Calculated properties

At the SevenNet-l3i5 (machine-learned potential) level, Hf2MnCo (I4mm) shows a modulus of rigidity (Hill average) of 25.00 GPa, a VRH Young's modulus of 71.46 GPa, a highest zone-center phonon frequency of the computed cell of 225.6 1/cm, a ΔE relative to the P4/mmm ordered structure (33% unlike pairs) of 17.41 meV/atom, a VRH Poisson's ratio of 0.429 and a longitudinal wave velocity of the polycrystalline aggregate of 4.026 km/s.
At the GGA-PBE level, Sc6Cr2In (Immm) shows a highest spin magnetic moment among all atomic sites of 2.100 μB.
According to WC, trigonal Ge3SSeTe (P3m1, No. 156) (in the Sn3SSeTe lattice) has a calculated lowest direct bandgap of 0.959 eV.
According to rev-vdW-DF2, rhombohedral LiAuTaCl6 (R3, No. 146) (-1% strain applied along the [1-100] axis) has an E_strain of 0.207 meV/atom and a stress along the uniaxial loading direction (positive for tension) of -0.247 GPa.